Simulation summary

Calculations on substitutional Se on the N site in AuMg3N (space group Pm-3m) (1 in 8) with TASK yield a density of states within about 0.4 eV of the Fermi energy of 0.283 states/eV per atom.

Calculations on Pb4SSe2Te (space group P4/mmm) with PBEsol yield a shear modulus (VRH average) of 28.14 GPa, an aggregate Young's modulus Y (VRH) of 71.46 GPa, a C11 of 88.46 GPa, a C12 of 57.29 GPa, a C13 of 10.58 GPa and a C33 of 132.0 GPa.

Calculations on In substituting for Ga in Mg3Ru3Ga2B (space group P31m) (1 in 6) with PBEsol yield a substitution energy of 1.01 eV.

Calculations on a neutral missing Ga atom in Ga2MgCa5 (space group Fmmm) (32-atom cell, from the pure elements) with MS-B86bl (remark: doubtful: it includes the strain energy of another functional's geometry) yield a formation energy of 1.16 eV.

Calculations on the (001) surface plane of InPt8 (space group I4/mmm) (3.9 Å film) with r2SCAN yield a nearest-neighbor distance averaged over all atoms of 2.686 angstrom, a geometric slab thickness excluding atomic radii of 3.037 angstrom and a closest atom–atom distance of 2.649 angstrom.

Calculations on a neutral Ni-on-Co antisite in CoNi2Cu (space group P4/mmm) (32-atom cell) with SOGGA yield a density of states within about 0.4 eV of the Fermi energy of 1.041 states/eV per atom, a spin polarization around the Fermi energy of -57.64 %, a total magnetization of the cell of 20.84 μB and a largest on-site spin moment of 1.706 μB.

With r2SCAN, we obtain for InAu5 (space group P2/m) a formation energy of -0.09 eV per atom.

Calculations on ScMg11B4N12 (space group Cmmm) (middle pair) with optPBE-vdW (remark: doubtful: it includes the strain energy of another functional's geometry) yield an E_int of the pair (< 0 for attraction) of 0.304 eV.

Calculations on Al6Pt4Ba (space group P-6m2) with r2SCAN yield a density of states within about 0.4 eV of the Fermi energy of 0.338 states/eV per atom.

With r2SCAN, we obtain for Nb substituting for Ta in Tl3TaS4 (space group I-43m) (1 in 4) a substitution energy of 0.15 eV.

With HSE06, we obtain for substitutional Ag on the Pd site in PdCoLa2C (space group P4/mmm) (1 in 6) a substitution energy of 1.10 eV.

With r2SCAN+SOC, we obtain for substitutional Cu on the Cd site (site 2 of 2) in Cd2Ba2As3 (space group C2/m) (1 in 12) a substitution energy of 0.90 eV.